{"formula": "CaGa4", "sg": "I4/mmm", "case": "(101)-oriented surface, top layer Ca, then Ga", "xc": "r2SCAN", "work function Φ [eV]": 2.61}